Calculations on BuSH adsorbed on hydroxylated monoclinic HfO2(-111), with 2.3 terminal OH and 2.3 bridging OH per nm² (not dissociated, surface concentration 0.76E14 cm-2) with RPBE-D3//r2SCAN+rVV10 (remark: not checked against measurements) yield an E_ads (negative for stable adsorption) of -1.09 eV.

Calculations on HfF4/hydroxylated m-ZrO2(-111), bridging OH density 4.5 nm⁻² (not dissociated, surface concentration 0.75E14 cm-2) with RPBE-D3//r2SCAN+rVV10 (remark: not checked against measurements; a bond of the surface opens) yield an E_ads (negative for stable adsorption) of -2.67 eV.

With vdW-DF2, we obtain for oxygen atom adsorbed on the clean (110) facet of IrO2 (adsorbate loading of 0.83 per nm²) (remark: the same calculation in r2SCAN+rVV10 missed its lab check; the thin slab distorts) an E_ads (negative for stable adsorption) of -3.82 eV and an adsorption energy referenced to half a gas-phase O2 molecule of -1.12 eV.

With RPBE//rev-vdW-DF2, we obtain for the HI/Ni(111) adsorption system (remark: the same calculation in rev-vdW-DF2 missed its lab check; some starts fell apart, so it may be short-lived) an adsorption energy (negative values indicate binding) of 0.05 eV.